Simulation summary

When 2-butyne adsorbed on bare Cu(111) (1.14 intact molecules per nm²) is calculated with r²SCAN+rVV10 (remark: this method missed its lab check), the adsorption energy (negative if bound) is -1.65 eV.

When SiH3Cl adsorbed on fluorinated α-Al2O3(0001), with 15.3 bridging F per nm² (coverage 0.73 per nm², intact) is calculated with r²SCAN+rVV10 (remark: not checked against measurements), the adsorption energy (negative if bound) is -0.23 eV.

We ran rev-vdW-DF2 on SiH3OC(CH3)(CHC(CH3)(O)) adsorbed on Ru/Si-terminated CsCl-type RuSi(110) (remark: this method missed its lab check; a lower, chelated state may have been missed) and found that its adsorption energy E$_{ads}$ (negative = bound) is -2.21 eV and its formation energy referenced to gas-phase CH$_4$, H$_2$O, SiH$_4$ and H$_2$ is 2.93 eV.

When C$_2$H$_6$ on the bare (111) surface of bixbyite Y$_2$O$_3$ (0.52 intact molecules per nm²) is calculated with rev-vdW-DF2//r²SCAN+rVV10, the adsorption energy (negative if bound) is -0.39 eV.

When Zn(acac)2 adsorbed on α-cristobalite SiO2(101) with 4.9 single silanols per nm² (0.61 intact molecules per nm²) is calculated with rev-vdW-DF2//r²SCAN+rVV10 (remark: the same calculation in r2SCAN+rVV10 missed its lab check), the adsorption energy (negative if bound) is -1.21 eV.

When Ti(CH3)Cl3 adsorbed on Al-terminated γ-TiAl(110) is calculated with optB88-vdW//rev-vdW-DF2 (remark: the same calculation in rev-vdW-DF2 missed its lab check), the adsorption energy E$_{ads}$ (negative = bound) is -2.39 eV and the formation energy taking Ti(s), CH$_4$(g), HCl(g) and H$_2$(g) as the reference states is -5.56 eV.

When aniline adsorbed on TiN(111), with a full layer of O in the places of the next N, and H on one O in three (1.08 intact molecules per nm²) is calculated with RPA@PBEsol//r²SCAN+rVV10 (remark: not checked against measurements; an idealized termination), the adsorption energy (negative if bound) is -0.79 eV.

When OH adsorbate on monoclinic HfO$_2$(001) bearing 7.6 bridging F per nm² from fluorination (0.95 intact molecules per nm²) is calculated with ωB97M-V//r²SCAN+rVV10 (remark: not checked against measurements; one of several forms of this termination; the surface is metastable, as it has a lower form), the adsorption energy (negative if bound) is -1.08 eV.

We ran r²SCAN+rVV10 on MoO2Cl2 adsorbed on bare C54-TiSi2(001) (coverage 0.64 per nm², intact) (remark: not checked against measurements; partly dissociated, with a bond stretched by over 18%; the thin slab distorts; the surface is metastable, as it has a lower form; at best metastable, as a reacted form is lower in r2SCAN+rVV10) and found that its adsorption energy (negative if bound) is -5.53 eV.

We ran RPBE//rev-vdW-DF2 on NiCp2 adsorbed on Ni/Si-terminated NiSi(111) precovered with 1.3 (Cp) per nm² (simulation cell of 1.54 nm² in the surface plane) (remark: the same calculation in rev-vdW-DF2 missed its lab check on clean surfaces) and found that its adsorption energy E$_{ads}$ (negative = bound) is -0.31 eV and its shift in adsorption energy vs. the clean surface (positive if weaker) is 0.36 eV.

When Mo(NtBu)2(NMe2)2 adsorbed on Ru(0001), with a full layer of H in fcc hollows (0.63 intact molecules per nm²) is calculated with rev-vdW-DF2 (remark: not checked against measurements; at best metastable, as a reacted form is lower in r2SCAN+rVV10), the adsorption energy (negative if bound) is -0.88 eV.

When NH$_3$ adsorbed on OH-terminated 4H-SiC(0001), with one OH on each top Si atom (1.02 intact molecules per nm²) is calculated with RPBE-D3//r²SCAN+rVV10 (remark: not checked against measurements; an idealized termination), the adsorption energy (negative if bound) is -0.37 eV.

When NO adsorbed on the Mo (110) facet is calculated with optB88-vdW//rev-vdW-DF2 (remark: the same calculation in rev-vdW-DF2 missed its lab check), the adsorption energy E$_{ads}$ (negative = bound) is -3.80 eV and the ΔE$_f$ (vs. NH$_3$(g), H$_2$O(g), H$_2$(g)) is 0.30 eV.

We ran HSE06-D3//r²SCAN+rVV10 on Br$_2$ on H-terminated Si(111), all top-layer Si dangling bonds capped by H (0.87 intact molecules per nm²) (remark: not checked against measurements; at best metastable, as a reacted form is lower in r2SCAN+rVV10) and found that its adsorption energy (negative if bound) is -0.37 eV.

When EtOH adsorbed on fluorinated rutile TiO2(110), with 5.2 terminal F and 5.2 bridging F per nm² (0.87 intact molecules per nm²) is calculated with HSE06-D3//r²SCAN+rVV10 (remark: not checked against measurements; depends on the slab's thickness; the surface is metastable, as it has a lower form), the adsorption energy (negative if bound) is -0.55 eV.

When HCl adsorbed on Si-terminated NbSi2(10-12) is calculated with RPBE//rev-vdW-DF2 (remark: the same calculation in rev-vdW-DF2 missed its lab check), the adsorption energy E$_{ads}$ (negative = bound) is 0.02 eV.

We ran rev-vdW-DF2//r²SCAN+rVV10 on the CF$_2$/monoclinic ZrO$_2$($\bar{1}$11) adsorption system, bare surface (0.75 intact molecules per nm²) (remark: not checked against measurements; partly dissociated, with a bond stretched by over 18%; at best metastable, as a reacted form is lower in r2SCAN+rVV10; a bond of the surface opens) and found that its adsorption energy (negative if bound) is -1.87 eV.

When adsorbed CH$_3$C(CH$_2$)CH$_3$ on the Mo–Si-terminated t-MoSi$_2$(110) surface (t = tetragonal) is calculated with r²SCAN+rVV10//rev-vdW-DF2 (remark: the same calculation in rev-vdW-DF2 missed its lab check), the adsorption energy E$_{ads}$ (negative = bound) is -1.30 eV and the ΔE$_{form}$ (ref. CH$_4$(g) and H$_2$(g)) is 2.40 eV.

We ran rev-vdW-DF2 on Ir(acac)(CO)$_2$ adsorbed on the Ir(111) surface (acac: acetylacetonate) (remark: this method missed its lab check) and found that its adsorption energy E$_{ads}$ (negative = bound) is -2.99 eV and its formation energy taking Ir(s), CH$_4$(g), H$_2$O(g) and H$_2$(g) as the reference states is 6.75 eV.

We ran rev-vdW-DF2//r²SCAN+rVV10 on MeOH adsorbed on bare β-Ga2O3(010) (0.73 intact molecules per nm²) (remark: the surface is metastable, as it has a lower form) and found that its adsorption energy (negative if bound) is -1.70 eV.

When EtNH2 adsorbed on bare NiAl(110) (1.08 intact molecules per nm²) is calculated with r²SCAN+rVV10 (remark: this method missed its lab check), the adsorption energy (negative if bound) is -1.22 eV.

We ran RPBE-D3//r²SCAN+rVV10 on SiMe2(NMe2)2 adsorbed on β-Si3N4(0001) with 6.0 F and 6.0 NH per nm² (0.67 intact molecules per nm²) (remark: not checked against measurements) and found that its adsorption energy (negative if bound) is -0.48 eV.

We ran r²SCAN+rVV10 on CF$_3$COOH on W(110) with one threefold-hollow O per two surface W atoms in a (2×1) arrangement (0.88 intact molecules per nm²) (remark: not checked against measurements) and found that its adsorption energy (negative if bound) is -1.52 eV.

We ran r²SCAN+rVV10 on HBr on clean hexagonal La$_2$O$_3$(0001) (0.83 intact molecules per nm²) (remark: not checked against measurements; at best metastable, as a reacted form is lower in r2SCAN+rVV10) and found that its adsorption energy (negative if bound) is -0.32 eV.

When Pt(CH2CHCH2)2 adsorbed on Si-terminated PtSi(011) (axes b < a < c) is calculated with rev-vdW-DF2 (remark: this method missed its lab check), the adsorption energy E$_{ads}$ (negative = bound) is -3.88 eV and the formation energy (reference species: Pt(s), CH$_4$(g), H$_2$(g)) is 3.71 eV.

We ran r²SCAN+rVV10 on SiMe3(NHSiMe3) adsorbed on Ge(100)-(2×1), with one Cl on each dimer atom (coverage 0.78 per nm², intact) (remark: not checked against measurements) and found that its adsorption energy (negative if bound) is -0.49 eV.

When SiH$_4$ adsorbed on the hydroxylated (110) surface of rutile SnO$_2$ carrying 4.7 terminal and 4.7 bridging OH per nm² (0.78 intact molecules per nm²) is calculated with RPA+rSE@PBEsol//r²SCAN+rVV10 (remark: not checked against measurements; depends on the slab's thickness), the adsorption energy (negative if bound) is -0.24 eV.

When SiCl$_3$OCH(CH$_2$N(CH$_3$)$_2$)(CH$_3$) adsorbed on Si-terminated NiSi$_2$(111) is calculated with RPBE//rev-vdW-DF2 (remark: the same calculation in rev-vdW-DF2 missed its lab check), the adsorption energy E$_{ads}$ (negative = bound) is 0.16 eV and the formation energy (against CH4(g), NH3(g), H2O(g), SiH4(g), HCl(g) and H2(g)) is 3.16 eV.

We ran RPBE//rev-vdW-DF2 on C6H6 adsorbed on Rh(111) precovered with 7.9 CO per nm² (1.01 nm² cell) (remark: the same calculation in rev-vdW-DF2 missed its lab check on clean surfaces) and found that its adsorption energy E$_{ads}$ (negative = bound) is 0.99 eV.

We ran HSE06-D3//r²SCAN+rVV10 on SiMe3(NHSiMe3) adsorbed on bare InP(110) (coverage 0.68 per nm², intact) (remark: the same calculation in r2SCAN+rVV10 missed its lab check) and found that its adsorption energy (negative if bound) is -1.24 eV.

We ran rev-vdW-DF2 on HF adsorbed on the Co (0001) facet (remark: this method missed its lab check) and found that its adsorption energy E$_{ads}$ (negative = bound) is -0.17 eV.

When surface-bound SiI$_3$CH$_2$CHCH$_2$ on silicon-terminated CoSi$_2$(111) is calculated with optB88-vdW//rev-vdW-DF2 (remark: the same calculation in rev-vdW-DF2 missed its lab check), the adsorption energy E$_{ads}$ (negative = bound) is -0.90 eV and the formation energy referenced to gas-phase CH$_4$, SiH$_4$, HI and H$_2$ is -0.19 eV.